{"compound": "NaLiBi2O6", "space_group": "#146", "method": "DFT (PBE)", "C33 [GPa]": 150.4, "C44 [GPa]": 68.47, "ν_VRH": 0.232, "vL (polycrystal) [km s⁻¹]": 4.830, "isotropic aggregate VS [km s⁻¹]": 2.854, "Debye temperature (elastic) [K]": 399.2}